DFT results

## monoclinic AgGa2Al3 [#12]
r²SCAN results
remark: doubtful
DOS within ~0.4 eV of EF: 0.362 states/eV per atom

## InRhO3 [Pnma]
PBEsol results
theoretical direct band gap: 0.254 eV

## AlB2-type YB2 [#191], Ta substituting for Y, 1/8 substitution
r²SCAN results
unit-cell parameter a: 3.267 angstrom
lattice parameter c: 3.781 angstrom
⟨dNN⟩ (dopant site, 12-fold coordination): 2.591 angstrom
relative change in volume per atom: -4.079 %

## tetragonal Mo2CoNi [#139]
PBEsol results
magnetization M: 0.14 μB per atom

## A15 V3Au, Fe substituting for Au, 1/8 substitution
r²SCAN results
unit-cell parameter a: 4.814 angstrom
⟨dNN⟩ (dopant site, 12-fold coordination): 2.592 angstrom
relative change in volume per atom: -1.622 %

## orthorhombic MgMnZn6 [#38], (010)-oriented surface, 12.4 Å thin film
BEEF-vdW results
work function φ: 4.06 eV

## cubic YAl [#221], (110)-oriented surface, 12.6 Å thin film
r²SCAN results
mean nearest-neighbor separation: 3.107 angstrom
distance between the top and bottom atomic planes of the slab: 10.43 angstrom
shortest interatomic distance: 3.068 angstrom

## monoclinic Ba2CN2Br2 [#12], (010)-oriented surface, 6.9 Å thin film
HSE06 results
E_vac − E_CBM: 1.35 eV

## monoclinic HgTeSe2 [#12], 2D sheet, 1 monolayer
rVV10 results
valence band maximum below the vacuum level: 5.60 eV

## trigonal Ba2SnTe3 [#164], (11-20)-oriented surface, 4.8 Å thin film
PBEsol results
γ_surf: 0.34 J m⁻²

## triclinic In4Ga2N5As [#1], neutral vacancy on the N sublattice (site 4 of 5), simulation box of 24 atoms
HISS results
DOS within ~0.4 eV of EF: 0.156 states/eV per atom

## Ta6Nb [C2/m], (100) surface, 10.3 Å film
HSE03 results
work function φ: 4.15 eV

## orthorhombic In6AlPAs6 [#44]
r²SCAN results
theoretical max. energy gap near EF: 0.395 eV
theoretical gap between the highest occupied and lowest unoccupied levels: 0.395 eV

## Nb2V3Al [R-3m]
r²SCAN results
theoretical bandgap: 0.00 eV

## monoclinic RhNi5Cu6 [#10], Al substituting for Ni (next to 8 Cu and 4 Ni), 1/10 substitution
LDA results
remark: doubtful: it includes the strain energy of another functional's geometry
substitution energy: -1.90 eV

## tetragonal Mg4La3 [#139], (001)-oriented surface, 16.5 Å thin film
PBEsol results
work function φ: 2.94 eV

## La6ZnIn [I4/mmm], (100) surface, 7.9 Å film
PBEsol results
DOS within ~0.2 eV of EF: 1.202 states/eV per atom

## D019 WIr3 [#194], Cu substituting for W, 1/6 substitution
HSE06 results
substitution energy: 1.31 eV

## tetragonal Co2AuSe4 [#141], neutral vacancy on the Co sublattice, simulation box of 28 atoms
PBEsol results
DOS within ~0.4 eV of EF: 0.550 states/eV per atom

## rhombohedral HfTa2WC4 [#160], vanadium substituting for Hf (site 1 of 2), dopant: V, 16.7%
r²SCAN results
DOS within ~0.4 eV of EF: 0.279 states/eV per atom

## LiYF4 [I41/a]
r2SCAN+SOC results
heat of formation: -4.06 eV atom⁻¹

## cubic Cs2ScAgF6 [#225], neutral Ag self-interstitial, simulation box of 40 atoms
r²SCAN results
net spin magnetic moment per cell: 1 μB
maximum local spin moment: 0.113 μB

## trigonal SnHgS2 [#164]
PBEsol results
remark: doubtful: the gap is so narrow that the bands may be crossed or inverted
theoretical bandgap: 0.10 eV

## Au2Al, film, in (110) orientation,, roughly 8 angstroms thick
HSEsol results
remark: doubtful
work function φ: 4.73 eV

## triclinic AlGaNb2O8 [#2]
HSE06+BSE results
Eb^exc of the direct-exciton ground state: 0.582 eV
refractive index n at 589 nm with electron-hole interaction: 2.325

## monoclinic Sc6SiAs2Se3 [#12], neutral vacancy on the As sublattice, simulation box of 36 atoms
HSE06 results
DOS within ~0.4 eV of EF: 0.302 states/eV per atom

## trigonal Rh5Co8Ni3 [#156], Pt substituting for Co (site 1 of 8), dopant: Pt, 4.17%
AM05 results
DOS within ~0.4 eV of EF: 1.217 states/eV per atom
spin polarization near the Fermi level: -25.85 %
net spin magnetic moment per cell: 49.38 μB
maximum local spin moment: 1.769 μB

## orthorhombic Be2Cd2STe3 [#25]
PBEsol results
theoretical bandgap: 1.10 eV

## YSeF [P4/nmm], (100) surface, 11.5 Å film
HSE06 results
mean nearest-neighbor separation: 2.464 angstrom
distance between the top and bottom atomic planes of the slab: 11.44 angstrom
shortest interatomic distance: 2.205 angstrom

## cubic Ti3Zn3N [#227], vanadium substituting for Ti, 1/12 substitution
r²SCAN results
unit-cell parameter a: 11.37 angstrom
⟨dNN⟩ (dopant site, 2-fold coordination): 2.048 angstrom
relative change in volume per atom: -0.761 %

## zinc-blende BeSe [F-43m]
r²SCAN results
cell volume per atom: 17.2 Å^3/atom

## 1T-SnS2
PBEsol+D3 results
cell volume per atom: 21.7 Å^3/atom